compound & method & energy change in the hop [eV] \\
\hline
B hopping along Si³⁺-NH(for O)-Si⁴⁺ at a Si(110)/SiO2 interface, model E (across 2: Si-O-Si 121°) with charge +1 & HSE06 (VASP, on relaxed structures, arrangements: 3) & -0.210 \\
S hopping along O-Si⁴⁺-O in amorphous SiO2 with an oxygen vacancy (around 128: Si-O-Si 166° and 131°) & r2SCAN (VASP, relaxed, arrangements: 3, force limit: 0.01) & -0.240 \\
B hopping along Si³⁺-O-Si⁴⁺ at a thick rough Si(001)/SiO2 interface, model C (across 4: Si-O-Si 128°) & PET-MAD (a learned potential) & -0.380 \\
Si diffusion via the O–Si⁴⁺–O path around site 25 in a-SiO$_2$ model E (∠Si–O–Si = 120° and 124°, strain ε = +1.5%) & HSE06 (CP2K, on relaxed structures, arrangements: 3) & 0.530 \\